beta-MoSi2 (space group P6222), Al substituting for Mo, 1 in 9
functional: r²SCAN+D3(BJ)-ATM+SOC
calculated energy gap between occupied and unoccupied states: 0.000 eV

Cs<sub>3</sub>As (tricesium arsenide) (space group P6<sub>3</sub>cm, #185)
functional: DFT-LDA
calculated energy gap between occupied and unoccupied states: 0.000 eV

B20 CoSi (space group P213), Hf substituting for Co, 12.5% Hf
functional: hybrid DFT (HSE06)
calculated energy gap between occupied and unoccupied states: 0.000 eV

SrSi2-type barium silicide, Be<sub>Si</sub> center, Be doping level: 6.25%
functional: DFT (r2SCAN)
remark: doubtful: the moment doesn't fit the electron count, so bands are partly filled on this k-mesh
calculated energy gap between occupied and unoccupied states: 0.000 eV

InTe (space group C2/m), Pb substituting for In (site 2 of 3), 1 in 18
functional: PBEsol+D3(BJ)
calculated energy gap between occupied and unoccupied states: 0.000 eV

In7GaAs6Sb2 (space group Pm), Hg substituting for In (site 4 of 7), 7.14% Hg
functional: hybrid DFT (HSE06)
calculated energy gap between occupied and unoccupied states: 0.000 eV

In2PAs (space group Pmm2), neutral In vacancy (site 1 of 5), 32-atom cell
functional: DFT (r2SCAN)
calculated energy gap between occupied and unoccupied states: 0.000 eV

CdGaSbS (space group R3m, #160), Ge<sub>Ga</sub> center, sublattice concentration 1/7
functional: DFT (PBEsol)
calculated energy gap between occupied and unoccupied states: 0.000 eV

CuF<sub>3</sub> (copper trifluoride) (space group R-3c, #167)
functional: DFT (r2SCAN)
calculated energy gap between occupied and unoccupied states: 0.000 eV

PbSnO<sub>3</sub> (lead metastannate) (space group C2/c, #15), N<sub>O</sub> center (site 1 of 3), sublattice concentration 1/24
functional: hybrid DFT (HSE06)
calculated energy gap between occupied and unoccupied states: 1.486 eV
total magnetic moment per cell: 1 Bohr magnetons
maximum site-projected spin moment: 0.655 Bohr magnetons

Al<sub>7</sub>P<sub>6</sub>As (space group R3m, #160), V<sub>P</sub>[0] center (site 3 of 6), 56 atoms per supercell
functional: hybrid DFT (HSE06)
calculated energy gap between occupied and unoccupied states: 0.000 eV

CuInTe2 (space group I-42d), Mo substituting for Cu, 1 in 8
functional: DFT-LDA
calculated energy gap between occupied and unoccupied states: 0.000 eV

Al<sub>6</sub>C<sub>3</sub>N<sub>2</sub> (space group R-3m, #166), Cu<sub>Al</sub> center (next to 3 C), Cu doping level: 16.7%
functional: hybrid DFT (HSE06)
calculated energy gap between occupied and unoccupied states: 0.000 eV

In2PbF4, neutral Pb-on-In antisite in a sheet, 28-atom cell
functional: HISS
calculated energy gap between occupied and unoccupied states: 0.000 eV
maximum site-projected spin moment: 0.107 Bohr magnetons

Cs3Li2Br5 (space group Cm), S substituting for Br (3-fold site), 1 in 15
functional: LC-ωPBE
calculated energy gap between occupied and unoccupied states: 7.749 eV
total magnetic moment per cell: 1 Bohr magnetons
maximum site-projected spin moment: 0.656 Bohr magnetons

CoSe (cobalt monoselenide), nanosheet
functional: SOGGA
calculated energy gap between occupied and unoccupied states: 0.000 eV

triclinic bismuth orthotantalate, Pd<sub>Ta</sub> center (site 1 of 2), sublattice concentration 1/4
functional: DD-RSH-CAM
calculated energy gap between occupied and unoccupied states: 1.661 eV
total magnetic moment per cell: 1 Bohr magnetons
maximum site-projected spin moment: 0.398 Bohr magnetons

ferroelectric lithium metaniobate (space group R3c, #161), Ni<sub>Li</sub> center, sublattice concentration 1/8
functional: r²SCAN0
calculated energy gap between occupied and unoccupied states: 0.000 eV
total magnetic moment per cell: 1 Bohr magnetons
maximum site-projected spin moment: 1.732 Bohr magnetons

GeSi<sub>8</sub>C (space group Cm, #8), Sn<sub>Si</sub> center (site 5 of 8), Sn doping level: 6.25%
functional: DFT (r2SCAN)
calculated energy gap between occupied and unoccupied states: 0.000 eV

CoP<sub>2</sub>O<sub>7</sub> (space group C2, #5), Cl<sub>O</sub> center (site 1 of 4), sublattice concentration 1/21
functional: hybrid DFT (HSE06)
calculated energy gap between occupied and unoccupied states: 0.464 eV
total magnetic moment per cell: 14 Bohr magnetons
maximum site-projected spin moment: 3.329 Bohr magnetons

ordered MoS<sub>0.5</sub>Se<sub>0.25</sub>Te<sub>1.25</sub> (space group P3m1, #156)
functional: vdW-DF-C09
calculated energy gap between occupied and unoccupied states: 0.000 eV

AuCoO<sub>2</sub> (space group P6<sub>3</sub>/mmc, #194), Zn<sub>Co</sub> center, sublattice concentration 1/8
functional: RS-DDH
calculated energy gap between occupied and unoccupied states: 0.000 eV

SrZrGeO<sub>5</sub> (space group C2/c, #15), V<sub>Sr</sub>[0] center, 32 atoms per supercell
functional: CAM-B3LYP
calculated energy gap between occupied and unoccupied states: 5.157 eV
total magnetic moment per cell: 2 Bohr magnetons
maximum site-projected spin moment: 0.614 Bohr magnetons

ordered GaP<sub>0.125</sub>As<sub>0.5</sub>Sb<sub>0.375</sub> (space group Cm, #8), V<sub>As</sub>[0] center (site 4 of 4), 32 atoms per supercell
functional: PBEsol+D3(BJ)
calculated energy gap between occupied and unoccupied states: 0.000 eV